{"formula": "Cd5Sn3S8", "sg": "Pmm2", "xc": "PET-OMat-S (machine-learned potential)", "isotropic shear modulus μ (Hill approximation) [GPa]": 21.04, "modulus of elasticity (Hill average) [GPa]": 56.53, "frequency of the highest optical mode at Γ in the computed cell [1/cm]": 234.3, "Poisson's ratio (Voigt–Reuss–Hill average)": 0.344, "longitudinal acoustic velocity (polycrystalline average) [km s⁻¹]": 4.030, "transverse acoustic velocity v_T in polycrystalline form [km s⁻¹]": 1.967}
{"formula": "Ag3LaGa2O6", "sg": "C2/m", "xc": "DFT-HSE06", "isotropic shear modulus μ (Hill approximation) [GPa]": 39.23, "modulus of elasticity (Hill average) [GPa]": 106.4, "Poisson's ratio (Voigt–Reuss–Hill average)": 0.356, "longitudinal acoustic velocity (polycrystalline average) [km s⁻¹]": 5.055, "transverse acoustic velocity v_T in polycrystalline form [km s⁻¹]": 2.388, "elastic Debye temperature θ_D [K]": 331.6}